Computed values

VASP (LDA) run on 32 nm P-doped Si (3.2×10²⁰ cm⁻³) on Ga-doped Si (5×10¹⁸ cm⁻³) after annealing at 1200 °C for 0.0016 s finished: sheet resistance = 166 Ω/sq, active dopant at the surface = 29.2 10¹⁹ cm⁻³
VASP (r2SCAN) with the Fermi model run on 20 nm of Si with 4.6×10²⁰ cm⁻³ P on 1×10¹⁸ cm⁻³ In, after 0.0013 s at 1200 °C finished: sheet resistance = 246 Ω/sq, active dopant at the surface = 28.3 10¹⁹ cm⁻³
VASP (r2SCAN) with the Fermi model run on 32-nm-thick silicon with 3.1×10¹⁹ phosphorus atoms/cm³ on a wafer with 2×10¹⁷ boron atoms/cm³ following an anneal of 0.028 s at 1250 °C finished: sheet resistance = 742 Ω/sq, active dopant at the surface = 3.07 10¹⁹ cm⁻³